* In2O3 in the amorphous phase, O atom (bonded to 4 In at 2.17 to 2.19 Å), defect-free quenched configuration #7: HSE06 on r2SCAN geometries (remark: such values missed their lab check; a learned potential made the glass; the sign means little, as η is near 1) oxygen-17 quadrupolar coupling C_Q 1.16 MHz
* amorphous In-Ga-Zn-O (In:Ga:Zn = 2:3:1), O atom (bonded to 3 In and 1 Ga at 1.98 to 2.28 Å), defect-free quenched configuration #8: HSE06 on r2SCAN geometries (remark: such values missed their lab check; a learned potential made the glass) oxygen-17 quadrupolar coupling C_Q -2.63 MHz
* amorphous In-Ga-Zn oxide (In:Ga:Zn = 1:3:6), O atom (bonded to 2 Ga and 1 Zn at 1.85 to 2.02 Å) (the lower in coupling of 2 such), defect-free, quenched sample 5: HSE06 on r2SCAN geometries (remark: such values missed their lab check; a learned potential made the glass; the sign means little, as η is near 1) oxygen-17 quadrupolar coupling C_Q 3.35 MHz
* amorphous gallium zinc oxide with an atomic Ga:Zn ratio of 1:5, O atom (bonded to 1 Ga and 3 Zn at 1.84 to 2.14 Å) (the higher in coupling of 2 such), defect-free quenched configuration #3: HSE06 on r2SCAN geometries (remark: such values missed their lab check; a learned potential made the glass) oxygen-17 quadrupolar coupling C_Q 3.24 MHz